Computed values

## low-density a-InGaZnO4 (ρ = 4.75 g/cm³), Zn atom (bonded to 3 O; 3.90 Å from the defect) at an O vacancy holding one H (charge -1; as H on metal; the missing O was bonded to 2 In and 1 Ga; nearest metals Ga at 1.8 Å, In at 2.2 Å, Zn at 2.7 Å, Ga at 3.0 Å and In at 3.2 Å)
DFT-r2SCAN results
remark: such values missed their lab check; a learned potential made the glass; it may ionize in a larger cell; metals trap two of the electrons, and in HSE06 such forms are almost never as stable as charge +1
⁶⁷Zn C_Q: 49.4 MHz
EFG tensor asymmetry: 0.66

## zinc-blende AlP [F-43m], Sb on P's site, neutral
DFT-r2SCAN results
on-site IFC of Sb (isotropic): 12.3 eV/Å²

## BaTiO3 (perovskite), (110) film at 0% biaxial strain, space group R3m
r2SCAN+rVV10 results
remark: not checked against measurements
Ti effective coordination number: 5.1
max. Ti displacement from ideal site: 0.19 Å
max. O displacement from ideal site: 0.03 Å

## an isolated pair of neutral Ga and Zr atoms, lowest electronic state found, classical scattering by the repulsive part of the potential, by centre-of-mass energy
scalar-relativistic LDA results
remark: not checked against measurements
diffusion cross section at 100 eV: 4.21 Å²
diffusion cross section at 300 eV: 2.59 Å²
diffusion cross section at 1000 eV: 1.42 Å²
diffusion cross section at 3000 eV: 0.758 Å²

## F-atom loss on electron ionization of gaseous AsOF (products: AsO⁺ + F + 2 e⁻)
CCSD(T)//ωB97X-D3(BJ) results
remark: not checked against measurements
reaction threshold energy from thermochemistry at 0 K: 13.11 eV

## solid Zn2(S2CNEt2)2(Et)2, molecular crystal, space group P21/c, 2 formula units per primitive cell
rev-vdW-DF2 results
remark: this method missed its lab check on differences between like compounds; melting and decomposition are ignored; this method overstates metal-organics' vapor pressures, on average over tenfold; this functional's sublimation energies depend on the pseudopotentials
log10 of the vapor pressure in Pa at 25 °C: -3.7
log10 of the vapor pressure in Pa at 100 °C: 0.6
log10 of the vapor pressure in Pa at 150 °C: 2.5
log10 of the vapor pressure in Pa at 200 °C: 4.1
sublimation temperature T_sub at a vapour pressure of 1 mmHg: 412 K

## reaction MoHCp2* → MoH(Cp)* + (Cp)* on Si-terminated Mo3Si(110)
harmonic transition-state theory on rev-vdW-DF2 results
remark: this method missed its lab check on barriers
lg(k_fwd/s⁻¹) at 200 °C: 12.2
lg(k_fwd/s⁻¹) at 300 °C: 12.2
lg(k_fwd/s⁻¹) at 400 °C: 12.3
base-10 logarithm of the per-site reverse rate constant in s⁻¹ at 300 °C and unit coverages: 0.8

## O diffusion along the Σ3 (110) twist grain boundary in bcc Mo
RPBE results
remark: the same calculation in r2SCAN missed its lab check; the saddle lies below the minimum in this method, so it's no true barrier
change in diffusion activation energy from bulk to boundary (direction of lowest activation energy): 0.90 eV
effective boundary activation energy with segregation, Qgb + E_seg, minus the bulk activation energy (lowest-Q direction): -0.47 eV

## amorphous In-Ga oxide (In:Ga = 1:1), O atom (bonded to 2 In and 1 Ga; 3.41 Å from the defect) at interstitial H (charge -1; as a hydroxyl; nearest metals Ga at 2.3 Å, In at 2.5 Å, In at 2.8 Å, In at 3.1 Å and In at 3.4 Å)
LAK on r2SCAN geometries results
remark: such values missed their lab check; a learned potential made the glass; metals trap two of the electrons, and in HSE06 such forms are almost never as stable as charge +1; includes a lasting rearrangement of the glass
¹⁷O quadrupole coupling C_Q (eQV_zz/h): 4.25 MHz

## *W(CO)2 → *W(CO) + *CO on the Si-terminated (112) facet of tetragonal-phase WSi2
optB88-vdW//rev-vdW-DF2 results
remark: the same calculation in rev-vdW-DF2 missed its lab check
activation energy from the adsorbed reactant: 1.39 eV

## isolated Ca⁰–Ge⁰ atom pair, lowest electronic state found, classical scattering by the repulsive part of the potential, by centre-of-mass energy
scalar-relativistic MP2 results
remark: not checked against measurements
diffusion cross section at 100 eV: 3.80 Å²
diffusion cross section at 300 eV: 2.22 Å²
diffusion cross section at 1000 eV: 1.09 Å²
diffusion cross section at 3000 eV: 0.545 Å²

## gas-phase TiCl4 + SiCl3 abstraction product complex before separation into TiCl3 and SiCl4, doublet
PW6B95-D3(BJ)//ωB97X-D3(BJ) results
remark: not checked against measurements
enthalpy relative to the separated reactants at 298 K: -112.4 kJ/mol

## gaseous TeH(NEtMe), name: (ethylmethylamido)hydridotellurium
ωB97X-D3(BJ) results
q_Hirshfeld(Te): 0.12 e
Hirshfeld net atomic charge of the lone H substituent at the central Te: -0.02 e
Hirshfeld partial charge on the ethylmethylamino group: -0.10 e

## atomic N on the Rh(111) surface, 1.8 N atoms/nm², most stable site
BEEF-vdW on rescaled rev-vdW-DF2 geometries results
remark: the same calculation in rev-vdW-DF2 missed its lab check on pure metals
N adsorbate formation energy relative to NH3(g) less 3/2 H2(g) (negative means exothermic): 0.55 eV

## bulk Ru [P63/mmc], etch reaction Ru(s) + 5 CO(g) → Ru(CO)5(g)
RPBE//r2SCAN+rVV10 results
remark: only r2SCAN+rVV10 has a lab check's verdict
ΔE_overall per atom removed: -3.18 eV

## pristine β-Ga2O3(010), reaction Ga(OCH3)2* + CH3OH(g) → Ga(OCH3)3* + H* (on O) at a top Ga atom (originally bonded to 3 O), 1.37 nm² cell
HSE06-D3(BJ)//r2SCAN+rVV10 results
remark: not checked against measurements; the surface is metastable, as it has a lower form
reaction energy of the ligand uptake step: -1.29 eV

## CCHCH2CCCH2CH2CO(ads) → CCHCHCCCH2CH2CO(ads) + H(ads) on the Ir(211) surface
harmonic transition-state theory on rev-vdW-DF2 results
remark: this method missed its lab check on barriers
lg(k_fwd/s⁻¹) at 200 °C: 7.2
lg(k_fwd/s⁻¹) at 300 °C: 8.2
lg(k_fwd/s⁻¹) at 400 °C: 8.9
base-10 logarithm of the per-site reverse rate constant in s⁻¹ at 300 °C and unit coverages: 1.7

## dimolybdenum nitride [I41/amd, tetragonal], Cu interstitial defect
RPBE on r2SCAN geometries results
remark: not checked against measurements; the host's order may not be its lowest; the perfect host can distort, which makes this less sure; the ideal crystal is unstable in this method; a lower, rearranged form of the interstitial may be missing
heat of solution of Cu from bulk copper: 2.76 eV

## amorphous Si3N4 with 4.3 NH2 and 4.3 NH per nm², HfCl4 adsorbed on a full inhibitor layer of benzoic acid (bound by PhCOOH + NH2* → C7H5O2* + NH3; 4.3 per nm²), 1.16 nm² cell
transition-state theory on HSE06-D3(BJ)//r2SCAN+rVV10 results
remark: not checked against measurements; one patch of a glass that a learned potential made; the slab has a lower form; with estimated vibrations
log10[k_des,mol (s⁻¹)] at 150 °C: 11.8
log10[k_des,mol (s⁻¹)] at 250 °C: 12.7

## Er:ZrO2 in the antipolar Pbca phase, 6.25 cation% Er, with compensating V_O on 1.56% of O sites, stress-free, one quasi-random Zr30Er2O63 cell
DFT-r2SCAN results
remark: not checked against measurements
smallest pseudocubic lattice constant: 5.061 Å
length of the middle pseudocubic axis: 5.125 Å
pseudocubic long-axis length: 5.280 Å

## SiOCH model surface of methylated a-SiO2 (2.8 Si-CH3/nm², 1.4 OH/nm²), reaction OH* + BuSH → SBu* + H2O (BuSH = butanethiol), 1.45 nm² cell
optB88-vdW//r2SCAN+rVV10 results
remark: r2SCAN+rVV10 missed its lab check on barriers; one patch of a glass that a learned potential made; the slab may have a lower form
activation barrier from the adsorbed state: 1.78 eV
TS energy relative to separated reactants: 0.81 eV

## 4H-carborundum [P63mc, hexagonal], substitutional W impurity at the Si site, 4H polytype, quasi-cubic (k) Si site, charge +2, no free-carrier scattering, averaged over directions
r2SCAN + T-matrix and Boltzmann transport results
remark: this method missed its lab check on dopants that give free carriers; the defect's scattering is probably a little low; rough, as it's largely extrapolated to long waves
lattice thermal conductivity κL (300 K, 1e21 defects/cm³): 37.2 W/mK

## H2O* → OH* + H* on Ni/Si-terminated NiSi(111)
harmonic transition-state theory on RPBE//rev-vdW-DF2 results
lg(k_fwd/s⁻¹) at 200 °C: 10.2
lg(k_fwd/s⁻¹) at 300 °C: 10.5
lg(k_fwd/s⁻¹) at 400 °C: 10.8
base-10 logarithm of the per-site reverse rate constant in s⁻¹ at 300 °C and unit coverages: -2.6
log10 of the reactive sticking coefficient at 300 °C: -3.7

## the aqueous oxidation of the Si-Si bond of SiH2(SiH3)-SiH3 (a cluster model of silicon) by H2O2 with HCl, 3 further explicit waters, etchant at 1 mol/L, its parts already together, one-step oxidation
ωB97M-V/C-PCM//B3LYP-D4 results
remark: this method missed its lab check
maximum Gibbs energy rise from the reactants or any minimum to a later transition state at 25 °C: 142.6 kJ/mol
log10(k_Eyring/s⁻¹) per bond at 25 °C with 1 mol/L pre-associated etchant: -12.2